DFT results

BaPbNb₂O₆ in P4mm, (001)-plane biaxial strain: +2%, cell clamped out of plane by DFT (PBEsol) (remark: doubtful) -> energy relative to the unstrained structure 12.52 meV/atom
B2 nickel monoaluminide in Pm3̄m, +3.6% [001] uniaxial strain by EAM (force field) -> energy relative to the unstrained structure 2.611 meV/atom, σ_uniaxial (tensile > 0) 2.013 GPa
In₄Sb₃Bi in Pmm2, strained +4.5% in shear between [010] and [001] by DFT (PBE) -> energy relative to the unstrained structure 5.224 meV/atom, τ 0.968 GPa
Sb2O3 in Fd-3m, -0.5% biaxial strain in the (001) plane by r2SCAN+D3(BJ) -> energy relative to the unstrained structure 0.250 meV/atom, mean in-plane normal stress in the tension-positive convention -0.268 GPa
CsCl-type MgSc, +1.6% [110] uniaxial strain by PET-MAD-S 1.6 (machine-learned potential) -> energy relative to the unstrained structure 1.501 meV/atom, σ_uniaxial (tensile > 0) 1.290 GPa
InAlN₂ in P3m1, -4.5% uniaxial deformation along [0001], cell otherwise fixed by WC -> energy relative to the unstrained structure 28.44 meV/atom, σ_uniaxial (tensile > 0) -15.52 GPa
rock-salt lanthanum arsenide, biaxially strained by +3% in the (001) plane by DFT (PBE) -> energy relative to the unstrained structure 24.05 meV/atom, mean in-plane normal stress in the tension-positive convention 4.089 GPa
Ba2SrCaTi4O12 in I4/mmm, +2% biaxial strain in the (110) plane by rigid-ion Morse (force field) -> energy relative to the unstrained structure 6.452 meV/atom, mean in-plane normal stress in the tension-positive convention 4.111 GPa
CsKHfF₆ in P3m1, biaxially strained by +1.2% in the (0001) plane by DFT (PBEsol) -> energy relative to the unstrained structure 0.287 meV/atom, mean in-plane normal stress in the tension-positive convention 0.548 GPa
willemite-II silicon nitride in I4̄3d, -0.75% [111] uniaxial strain by PET-OMat-S+D3(BJ) (machine-learned potential) -> energy relative to the unstrained structure 0.874 meV/atom, σ_uniaxial (tensile > 0) -3.886 GPa
Sc₂Ge₂Te₅ in P3̄m1, +2% [11̄00] uniaxial strain by LDA (VWN) (remark: doubtful: it includes the strain energy of another functional's geometry) -> energy relative to the unstrained structure 7.300 meV/atom
GaAlSb₂ in P4̄m2, +1% [110] uniaxial strain by DFT (PBE) -> energy relative to the unstrained structure 0.511 meV/atom, σ_uniaxial (tensile > 0) 0.552 GPa
Rb2GeSe3 in C2/m, +1.5% biaxial strain in the (001) plane by DFT (PBEsol) -> energy relative to the unstrained structure 1.155 meV/atom, mean in-plane normal stress in the tension-positive convention 0.377 GPa
RuCo₄Cu in C2/m, +2.4% uniaxial deformation along [100], cell otherwise fixed by DFT (PBE) (remark: doubtful) -> energy relative to the unstrained structure 7.084 meV/atom
Hg4Te3Se in P-43m, -0.8% uniaxial strain along [110] by Stillinger-Weber (force field) -> energy relative to the unstrained structure 0.281 meV/atom, σ_uniaxial (tensile > 0) -0.329 GPa
nickel trialuminide (NiAl₃) in R3̄m, biaxially strained by +0.75% in the (0001) plane by EAM (force field) -> energy relative to the unstrained structure 0.879 meV/atom, mean in-plane normal stress in the tension-positive convention 1.284 GPa